Simulation summary

InGaZnO4 (IGZO) (No. 10), Sn–vacancy defect pair (Sn_Ga–Vac_Ga), ordered cations, spin moment of 1 μB in the +1 charge state and 2 μB in the 0 charge state, with the +1 state in a metastable geometry / DFT-HSE06 (remark: may be a broken-symmetry spin state; one charge is never the lowest (negative U); the spin is unsure; such energies were too low in their lab check) / vertical emission energy for radiative electron capture at charge state +1: 1.39 eV / Franck-Condon photoionization energy for hole release from charge +1: 1.63 eV
threefold-coordinated Ge atom with one dangling bond and three Ge neighbours, near the interface between GeO2 and Ge(110), 0.9 Å into the Ge from interface 1, total charge 0, reaction: Ge• + H2 → Ge-H + H / DFT-r2SCAN (remark: one path at one site in one model; the released atom ends up bonded, not free; may include a change elsewhere in the stack; not checked against measurements) / activation energy of the forward reaction: 0.78 eV / reverse activation energy: 0.66 eV / energy of the final state relative to the initial state: 0.12 eV
AlN(10-10) slab with each top Al terminated by a single NH2 and each top N by a single H, C atom (in C2H8AlN2; bonded to 2 H, C and Al) of the adsorbed product of the step N-AlEt2* + N2H4 → N-AlEt(NHNH2)* + C2H6 (earlier: AlEt3 monomer binds at N-H and loses Et as C2H6), adsorbed at an areal density of 1.08/nm² / r²SCAN on r²SCAN+rVV10 geometries (remark: the product may have lower forms) / initial-state Bader charge of C (no core hole): -0.59 e / final-state partial charge on C from Bader analysis, including the charge of the core hole: -1.30 e / number of electrons gained by the adsorbate on core-hole formation from Bader analysis, which overestimates the charge transfer: 0.15
[Co(NO3)3(H2O)3]− in water, octahedral, quartet, ligand bound by 3 O; ligand, in any protonation state: nitrate / B3LYP-D4/C-PCM with no outer waters / O–H distance for the bond involving the most positive hydrogen atom: 0.971 Å / ZPVE: 321.6 kJ/mol / CN_Co: 6
the gas-phase silylation Ir(acac)(cod) + SiH2Cl2 → Ir(SiHCl2)(cod) + Hacac, Hacac: acetylacetone (enol), acac: acetylacetonate, cod: 1,5-cyclooctadiene / ωB97X-D3(BJ) (remark: an atom bridges the metal and another atom in the product) / reaction entropy ΔS_r (298 K, 1 bar): 33.3 J/(mol K) / zero-point energy difference (products minus reactants): 2.3 kJ/mol
orthorhombic Hf0.5Zr0.5O2 between W(001) electrodes with 6.0 more O per nm², O atom (bonded to 1 Al at 1.84 Å, 2 Zr at 2.12 to 2.29 Å and 1 W at 2.31 Å; bonded to the added Al; 1.4 Å outside the electrode's outer plane that the polarization points towards) at Al on W's site (0.6 Å outside the electrode's outer plane that the polarization points towards) in a stack / LAK ΔSCF on r²SCAN geometries (remark: atoms' shifts narrowly missed their lab check; one small model of the interface; the stack has a lower, rebuilt form) / E_B(O 1s, with defect) − E_B(O 1s, same atom without defect): -0.27 eV
lanthanum and hydrogen co-doped monoclinic Hf0.5Zr0.5O2 (P21/c) with cation-site and anion-site dopant fractions of 3.12% and 1.56% respectively, fully relaxed, single Zr16Hf15LaO63H SQS / DFT-HSE06 (remark: not checked against measurements) / calculated VBM–CBM gap (counting any defect levels): 5.45 eV
AlSb (F-43m) with C on 1.56% of the Al sites (2.7×10²⁰ cm⁻³), periodic array of neutral dopants, at the undoped r2SCAN+rVV10 lattice, no spin-orbit coupling / DFT-r2SCAN (remark: not checked against measurements) / conduction valley offset ΔE_L from the band edge (undoped host): 0.229 eV / conduction valley shift (E_L − E_c)_doped − (E_L − E_c)_undoped: 0.000 eV / energy separation of the Γ valley from the lowest conduction band minimum in the undoped crystal: 0.626 eV / Γ-valley energy relative to the conduction band edge (doped minus undoped): 0.009 eV
perovskite CaTiO3 with 1 Mg_Ti and 1 W_Ti substitutions in 8 formula units, lowest-energy config. found, stress = 0, SG P1, pseudocubic a ≤ b ≤ c / DFT (LDA) (remark: not checked against measurements) / a: 3.769 Å / b: 3.787 Å / c-axis lattice constant: 3.790 Å / V/f.u.: 54.09 Å3 / average cation–anion–cation bond angle between linked octahedra: 152.1 ° / greatest deviation of any interaxial angle from 90°: 1.4 °
antipolar Pbca phase of ZrO2 with Ba substituted on 6.25% of the cation sites and 3.12% of the O sites vacant for charge compensation, epitaxially strained to the (111) plane of the polar phase at +2% biaxial strain, in its own lowest-energy orientation, single Zr30Ba2O62 SQS / HSE06 on r²SCAN+rVV10 geometries (remark: not checked against measurements; the polar phase is strongly distorted) / energy referenced to the polar Pca21 film: 2.2 meV per formula unit
rutile TiO2 (P42/mnm), Pt on Ti's site, net spin 1 μB at charge +1 and 0 μB at charge 0 / HISS (remark: depends on the cell's size; this method missed its lab check) / (1+/0) defect level above the top of the valence band: 0.96 eV / (1+/0) defect level below the bottom of the conduction band: 3.20 eV
amorphous oxide with a metal composition of In:Ga:Zn = 1:3:2, H atom (of a hydroxyl; nearest O at 0.971 and 2.34 Å; its O has Zn at 2.06 Å (which has 4 O), Ga at 2.07 Å (6 O), In at 2.50 Å (4 O)) at interstitial H (charge -1; as a hydroxyl; nearest metals Ga at 2.4 Å, Zn at 2.5 Å, In at 2.6 Å, Zn at 2.8 Å and Zn at 2.8 Å) / HSE06 on r²SCAN geometries (remark: such values missed their lab check, which had only other elements; a learned potential made the glass; metals trap two of the electrons, and in HSE06 such forms are almost never as stable as charge +1) / nuclear quadrupole coupling constant C_Q of ²H: 0.289 MHz / asymmetry parameter η of the electric field gradient tensor: 0.03
volume diffusion of molybdenum in its own lattice / RPBE (remark: the same calculation in r2SCAN missed its lab check) / migration barrier of the Mo self-interstitial: 0.03 eV
Si(110) covered with hydrogen except at the reacting site, band of the Si-Si stretch of SiH3 bonded to Si (mixed with the motion of the slab's own bonds; one mode per cell) at the reacting site after the step SiH3CH3(g) → SiH3* + CH3* (at two bonded surface atoms (bare Si and bare Si)), in-plane cell area of 1.3 nm² / r²SCAN+rVV10 (remark: not checked against measurements; the product may have lower forms; less sure, as it couples to atoms that were held) / out-of-plane IR intensity per cell: 0.1 km/mol
interstitial H in amorphous In2O3 (in cells of 150 atoms), sample #3, 150 atoms / DFT-r2SCAN (remark: a learned potential made the glass; not checked against measurements; the RPA puts such levels lower in energy; the trap may ionise in a larger cell) / energy of the conduction band minimum relative to the (+1/-1) transition level, between each charge state's most favourable site: -1.61 eV
HfZrO4 (Pc), Fe on Hf's site, polar orthorhombic phase, Hf and Zr in alternate (001) planes, charge +1, spin 5/2, about C1 symmetry, nucleus: O with 1 Fe at 1.88 Å, 1 Hf at 2.11 Å and 1 Zr at 2.23 Å, 1.88 Å from the atom with the most spin / DFT-HSE06 (remark: a lower, rearranged state exists) / site-projected net spin of p character (PAW sphere): 0.039 electrons